When ordered Ba$_{1.5}$Sr$_{0.5}$AuO$_2$I [Cm] is calculated with GGA-PBEsol (remark: without LO-TO splitting), the ω$_{max}$(Γ) is 586 cm^-1.
We ran DFT-LDA on Rb$_2$TeBr$_3$Cl$_3$ [Cm] and found that its mean atomic volume is 30 Å³/atom.
We ran r2SCAN+D3(BJ) on Sn$_2$HfS$_6$ [R$\bar{3}$] (at p = 2 GPa) and found that its a is 6.294 angstrom, its length of lattice vector c is 17.15 angstrom, its crystal density is 5.149 g/cc and its mean nearest-neighbour (NN) spacing is 2.553 angstrom.
When RuFe$_3$Si$_4$ [Im$\bar{3}$m] is calculated with GGA-PBEsol, the polycrystalline transverse sound velocity is 3.985 km s⁻¹ and the Debye temperature derived from elastic moduli is 599.0 K.
We ran GGA-PBEsol on Ge$_3$C [P3m1] and found that its bulk modulus B$_0$ is 93 GPa.
When MgRh5 [R32] (+2.4% biaxial strain in the (0001) plane, other dimensions held) is calculated with r²SCAN, the calculated bandgap energy is 0.0 eV.
We ran r²SCAN on RbFeSe2 [I-4m2] (remark: not the ground state; doubtful: it relaxed to a cell whose proportions differ from the given one's by over 8%) and found that its C$_{12}$ is 18.40 GPa, its C$_{13}$ is 22.23 GPa, its C$_{33}$ is 51.49 GPa, its C$_{44}$ is 18.22 GPa, its max. atomic spin moment m$_s$ is 3.779 μB and its ν$_H$ is 0.286. In experiments on RbFeSe2 (C2/c), the ordered moment is 2.66 μB (for Fe, moment perpendicular to chain).
We ran r²SCAN on TaZr$_2$C$_2$N [I4/mmm] and found that its a is 3.257 angstrom, its length of lattice vector c is 13.71 angstrom, its crystal density is 9.162 g/cc and its mean nearest-neighbour (NN) spacing is 2.233 angstrom.
We ran GGA-PBEsol on MoRh2 [Immm] and found that its DOS near E$_F$ (about ±0.2 eV) is 1.070 states/eV per atom, its Fermi velocity averaged over the Fermi surface is 3.871 10⁵ m/s, its Hill-averaged shear modulus G$_H$ is 138.6 GPa, its isotropic Young's modulus in the Voigt–Reuss–Hill (VRH) scheme is 359.8 GPa, its ν$_H$ is 0.298 and its isotropic aggregate V$_P$ is 6.362 km s⁻¹.
When ordered Ba$_3$In$_{0.5}$Ga$_{0.5}$O$_5$ [I$\bar{4}$2m] is calculated with MACE-MPA-0 (machine-learned potential), the maximum phonon frequency at Γ (simulation cell) is 566.3 cm^-1.
When Mn$_2$V$_3$TaTi$_4$ [Amm2] ([100] axis strained by +3%, remaining dimensions unchanged) is calculated with r²SCAN, the DOS near E$_F$ (about ±0.2 eV) is 1.235 states/eV per atom, the strain energy E$_s$ is 9.737 meV per atom and the applied uniaxial stress (σ > 0 for tension) is 6.870 GPa.
We ran r²SCAN on K$_3$Rb$_3$OS$_2$ [Fmm2] (remark: without LO-TO splitting) and found that its ω$_{max}$(Γ) is 367 cm^-1.
When Sr3Fe2O5 [Immm] is calculated with LDA+U, the magnetization M is 0.8 μB per atom.
We ran DFT-LDA on Cu$_2$NiFe [I$\bar{4}$m2] and found that its magnetization M is 0.9 μB per atom.
When ordered Cd$_{0.4}$Zn$_{0.6}$S$_{0.2}$Te$_{0.8}$ [R3m] is calculated with GGA-PBEsol, the lowest optical phonon frequency at Γ (imaginary shown as negative) is 23.66 cm^-1.
We ran GGA-PBEsol on Al$_5$Ga$_2$As$_5$Sb$_2$ [R3m] and found that its calculated E$_g$ (direct) is 0.383 eV.
When InAu$_2$Ca [Fm$\bar{3}$m] is calculated with rSCAN, the E$_f$ is -0.6 eV/atom.
When AlZn$_2$Cu [Pmm2] is calculated with PET-OMAD-S (machine-learned potential), the bulk modulus B$_0$ is 96 GPa.
When Cu$_3$Ni [Pmmm] is calculated with r²SCAN, the DOS near E$_F$ (about ±0.2 eV) is 0.508 states/eV per atom, the Fermi velocity averaged over the Fermi surface is 4.808 10⁵ m/s, the direction-averaged ω$_p$ is 6.092 eV, the direction-averaged ρλ is 8.293 10⁻¹⁶ Ω m² and the energy relative to the I4/mmm phase is -0.69 meV per atom.
We ran GGA-PBEsol on NbTi$_2$C [C2/m] and found that its calculated bandgap energy is 0.0 eV.
We ran HSE06+D3(BJ) on LaSBr [Pmmn] (fixed DySBr cell) and found that its calculated E$_g$ (direct) is 3.214 eV.
When KBC [P6$_3$/mmc] is calculated with HSE, the electron effective mass is 0.30 m0.
We ran BEEF-vdW on Mg3HgO4 [P-6m2] (remark: without LO-TO splitting) and found that its ω$_{max}$(Γ) is 542 cm^-1.
We ran r2SCAN+SOC on Sc$_2$YLa$_3$Se$_3$S$_3$ [Cm] and found that its E$_f$ is -2.2 eV/atom.